Computed values

[r2SCAN] CdSb₂S₄ [C2/m, no. 12]: r2SCAN electronic dielectric constant = 9.07